First-principles data

We ran DFT (r2SCAN) on Mn₆PtAu₂ in Fmmm, #69 and found that its ρ is 11.04 g/cm³, its energy relative to competing phases is 10 meV per atom, its cohesive energy Ec is 3.95 eV atom⁻¹ and its D(EF) is 0.47 per eV per atom.